DFT results

| Formula | Symmetry | Theory | Density of electronic states g(E) within roughly 0.2 eV on either side of the Fermi level [states/eV per atom] |
|---|---|---|---|
| CaZn₂Si₂ | I4/mmm | r2SCAN | 0.170 |
| BaCaAg₄Si₄ | Cmmm | SCAN | 0.292 |
| Co₃PtSi₄ | R3 | HSEsol | 0.319 |
| Ba2ScSnO6 | Fm-3m | LDA | 0.789 |